DFT results

compound	symmetry	method	maximum local spin magnetic moment μ_spin within a sphere [μB]
Ti8NiSb2	C2/m, No. 12	r2SCAN meta-GGA	0.68
YCo2Ga2	P4/nmm	r2SCAN meta-GGA	1.13
BaLa2CrN4	Cmcm, No. 63	r2SCAN meta-GGA	1.32
C12H14CuN4O5	C2, No. 5	r2SCAN+rVV10	0.66
LiTlPaTe3	P21/m, No. 11	r2SCAN+rVV10	1.05
LiNpF4	C2/c, No. 15	r2SCAN+U	3.50
CrPt4CuGa2	P4/mmm, No. 123	r2SCAN meta-GGA	3.36
K2BaUTe4	P2/m, No. 10	r2SCAN+rVV10	2.19